## wurtzite AlN [P6<sub>3</sub>mc, No. 186], substitutional gallium on the aluminum site paired with a nitrogen monovacancy, total magnetization (μB): 0 for q = +1, 1 for q = 0
DD-r²SCAN results
remark: such values missed their lab check
vertical PL energy, conduction band electron captured by the defect at q = +1: 1.18 eV
optical ionization energy (vertical) for electron detrapping from charge 0: 2.98 eV
photon energy of vertical emission on hole capture at charge 0, if radiative: 3.66 eV
vertical valence-band-to-defect transition energy, initial charge +1: 5.46 eV

## alpha-Al<sub>2</sub>O<sub>3</sub>, substitutional carbon on the aluminum site, total magnetization (μB): 0 for q = +1, 1 for q = 0
HSE06 + one-dimensional multiphonon theory results
remark: such values missed their lab check badly, and real capture can be far faster
hole capture cross section by direct multiphonon emission at 300 K for the defect in charge state 0: 4.1e-21 cm²
hole capture cross section by direct multiphonon emission at 150 K for the defect in charge state 0: 3.2e-21 cm²
hole capture cross section by direct multiphonon emission at 450 K for the defect in charge state 0: 1.2e-20 cm²
direct multiphonon hole capture coefficient at 300 K for the defect in charge state 0: 3.3e-14 cm³/s
E<sub>a</sub>(σ<sub>p</sub>) near 300 K, q = 0 before capture: 0.04 eV

## zincblende GaP [F-43m, No. 216], interstitial gallium, total magnetization (μB): 1 for q = 0, 0 for q = -1
HSE06 hybrid DFT results
remark: one charge is never the lowest (negative U); such energies were too low in their lab check
vertical PL energy, conduction band electron captured by the defect at q = 0: 0.31 eV
optical ionization energy (vertical) for electron detrapping from charge -1: 0.82 eV
photon energy of vertical emission on hole capture at charge -1, if radiative: 1.44 eV
vertical valence-band-to-defect transition energy, initial charge 0: 1.95 eV

## Mo(PF<sub>3</sub>)<sub>6</sub>* → Mo(PF<sub>3</sub>)<sub>5</sub>* + PF<sub>3</sub>* on Mo(110) with 1.7 PF<sub>3</sub>/nm² preadsorbed, cell cross-section 1.75 nm^2
harmonic transition-state theory on RPBE//rev-vdW-DF2 results
remark: a lower path, on which other bonds change too, may exist; only an estimate, as no saddle converged; may be too fast, as any rise to the separated fragments isn't counted
log10(reaction probability per collision from the gas) at 300 °C, site blocking by the layer ignored: -29.6

## a-InGaZnO (In:Ga:Zn = 1:1:2), O atom (bonded to 1 In and 2 Ga; 2.84 Å from the defect) at interstitial H (charge -1; as a hydroxyl; nearest metals Zn at 2.5 Å, Zn at 2.6 Å, Ga at 2.7 Å, In at 2.9 Å and Zn at 3.0 Å)
r2SCAN meta-GGA results
remark: such values missed their lab check; a learned potential made the glass; metals trap two of the electrons, and in HSE06 such forms are almost never as stable as charge +1; includes a lasting rearrangement of the glass
¹⁷O C_Q: 5.64 MHz
EFG tensor asymmetry: 0.04

## orthorhombic Hf0.5Zr0.5O2(100) on amorphous SiO2, added Al atom (bonded to 4 O at 1.83 to 1.96 Å and 1 Si at 2.53 Å; 1.5 Å into the orthorhombic Hf0.5Zr0.5O2 from the interface) at an O vacancy with 2 Al in place of Hf and Zr beside it (charge -2; 1.0 Å into the orthorhombic Hf0.5Zr0.5O2 from the interface) in a stack
r²SCAN ΔSCF on HSE06 geometries results
remark: atoms' shifts narrowly missed their lab check; one small model of the interface; the alloy is an ordered stand-in
core-level Al 2p binding energy (from the valence band maximum of orthorhombic Hf0.5Zr0.5O2, calibrated to one measured line): 71.35 eV

## SiF<sub>3</sub>–Si(GeH<sub>3</sub>)<sub>3</sub> in an aqueous environment, before reaction begins at the bond denoted by the dash
B3LYP-D4/C-PCM results
distance between the central Si and the leaving Si: 2.312 Å

## monoclinic HfO<sub>2</sub> [P2<sub>1</sub>/c, No. 14], substitutional tungsten on the hafnium site paired with substitutional yttrium on the hafnium site, ground-state structure at each charge state q
DD-r²SCAN results
remark: not checked against measurements
donor level (+1/0) above E<sub>v</sub>: 3.40 eV
pressure coefficient of ε(+1/0) − E<sub>V</sub>: 12 meV/GPa
linear pressure coefficient of E<sub>CBM</sub> − ε(+1/0): -5 meV/GPa

## the gas-phase protolysis GaH2(C2H5) + H2 → GaH3 + C2H6
transition-state theory with Eckart tunneling on ωB97M-V//ωB97X-D3(BJ) results
remark: this method missed its lab check on rates
log10 of the fraction of collisions leading to reaction at 100 °C (high-pressure limit): -20.8
log10 of the fraction of collisions leading to reaction at 200 °C (high-pressure limit): -17.3
log10 of the fraction of collisions leading to reaction at 300 °C (high-pressure limit): -15.0
log10 of the fraction of collisions leading to reaction at 400 °C (high-pressure limit): -13.3

## amorphous In-Ga-Zn oxide (In:Ga:Zn = 2:3:1), In atom (with a share of the trapped electrons; neighbours O at 2.12, 2.19, 2.21 and 2.49 Å; nearest metal In at 2.70 Å; 3.76 Å from the defect) at interstitial H (charge -1; as a hydroxyl; nearest metals Ga at 2.4 Å, Ga at 2.5 Å, In at 2.6 Å, Ga at 2.8 Å and In at 3.2 Å)
r²SCAN ΔSCF results
remark: not checked against measurements; a learned potential made the glass; the structure isn't a minimum in HSE06; metals trap two of the electrons, and in HSE06 such forms are almost never as stable as charge +1; without the cell's charged background, about 0.2 eV higher per unit of positive charge
ΔBE(In 3d) relative to the In mean in the defect-free film: -0.23 eV

## hexagonal GeO<sub>2</sub>, substitutional bromine on the oxygen site, at the chemical-potential limit giving the lowest formation energy, Δμ(Br) = -1.08 eV, Δμ(O) = -2.64 eV (elemental references)
r²SCAN with HSE06 band edges results
remark: not converged with the cell's size; not checked against measurements
defect formation energy ΔH<sub>D</sub>,q (q = +2, E<sub>F</sub> = E<sub>V</sub>): -2.38 eV
defect formation energy ΔH<sub>D</sub>,q (q = +1, E<sub>F</sub> = E<sub>V</sub>): -1.73 eV
defect formation energy ΔH<sub>D</sub>,q (q = -1, E<sub>F</sub> = E<sub>V</sub>): 7.58 eV
formation energy (E<sub>F</sub> = E<sub>g</sub>/2): 1.01 eV

## S_N substitutional at a three-Ga-backed N dangling-bond site near the Al<sub>2</sub>O<sub>3</sub>/GaN(0001) interface, at a depth of 1.2 Å in GaN, measured from interface 2 between its N face (000-1) and Al<sub>2</sub>O<sub>3</sub>
HSE06 hybrid DFT results
remark: one site in one model; not checked against measurements
passivation reaction energy (negative if exothermic) exchanging atoms with orthorhombic S8 and N2 molecules (Fermi level at mid-gap of GaN): -1.91 eV